Calculated properties

## YAgAu (No. 107)
r²SCAN results
Re(ε) at 633 nm: 0.77
imaginary permittivity ε″ at 633 nm: 21

## SnCO₃ (No. 62)
r²SCAN+rVV10 results
formation enthalpy: -1.41 eV/atom

## Rb₂PtTeS (No. 44)
r²SCAN+rVV10 shifted to the HSE06 gap results
calculated energy difference ΔE (absorption onset minus band gap): 0.71 eV
lowest photon energy with direct absorption coefficient α_dir ≥ 10 μm⁻¹: 2.92 eV
α_direct at λ = 589 nm: 0.00 per μm
ideal PCE at 0.5 μm absorber thickness (direct transitions only): 6.1 %

## SrY₂GeN₄ (No. 63)
r²SCAN results
splitting of the top two valence bands: 0.00 eV

## Bi₂NpO₆ (No. 58)
r²SCAN results
E(VB) − E(VB−1) in the spin channel of the valence-band maximum: 0.00 eV
absolute VBM↑–VBM↓ separation: 0.28 eV

## Y₂RuGaC (No. 123)
r²SCAN results
atomic volume: 18.9 Å³/atom

## Rb₂FeF₅ (No. 123)
r²SCAN+U results
distance between the nearest iron and fluorine atoms: 1.92 Å
distance between the nearest rubidium and fluorine atoms: 2.97 Å

## Ti₂₀Si₁₂C (No. 10)
r²SCAN results
unscreened plasma frequency: 2.17 eV
rms Fermi velocity ⟨v_F²⟩^(1/2): 2.25 ×10⁵ m/s
product of electrical resistivity ρ and carrier mean free path λ: 24.8 ×10⁻¹⁶ Ω m²
smallest principal plasma frequency: 1.66 eV
highest plasma frequency ωp in any direction: 2.88 eV
best-axis ρλ: 15.8 ×10⁻¹⁶ Ω m²

## HfZr₂FeRh₂Al₃ (No. 38)
r²SCAN results
distance between the nearest iron and aluminum atoms: 2.49 Å
distance between the nearest rhodium and aluminum atoms: 2.69 Å
distance between the nearest hafnium and rhodium atoms: 2.75 Å
distance between the nearest zirconium and rhodium atoms: 2.77 Å

## Sc6Cu2Zn (Immm)
r²SCAN results
atomic volume: 20.2 Å³/atom

## Mg14NiFeO16 (P4/mmm)
r²SCAN+U shifted to the HSE06 gap results
refractive index n (λ → ∞): 1.75
electronic part of the relative permittivity (εel): 3.06
index of refraction at 589 nm: 1.77
Δn(λ → ∞): 0.017
birefringence at 589 nm: 0.021
Abbe number Vd: 50

## Sc3Rh4Ge (P4/mmm)
r²SCAN results
Sc 3d contribution to N(EF) in states per eV per Sc atom: 0.22
Rh 4d contribution to N(EF) in states per eV per Rh atom: 0.50
Ge 4s contribution to N(EF) in states per eV per Ge atom: 0.043
Ge 4p contribution to N(EF) in states per eV per Ge atom: 0.42

## HfIr₂Au (No. 123)
r²SCAN results
electron occupation of the 5d subshell per hafnium atom: 3.0
barycentre of the filled part of the Hf 5d band referenced to the Fermi energy: -3.60 eV
electron occupation of the 5d subshell per iridium atom: 8.0
barycentre of the filled part of the Ir 5d band referenced to the Fermi energy: -2.83 eV
electron occupation of the 5d subshell per gold atom: 9.4
barycentre of the filled part of the Au 5d band referenced to the Fermi energy: -5.62 eV

## ZnPtSbO6 (P-31c)
r²SCAN results
formation enthalpy: -1.09 eV/atom

## Mg₂ZnF₆ (No. 58)
r²SCAN results
bulk elastic modulus: 71 GPa

## (NH₄)₂S₅ (No. 14)
r²SCAN+rVV10 results
distance between the nearest nitrogen and hydrogen atoms: 1.02 Å
first-neighbor distance r(S–S): 2.05 Å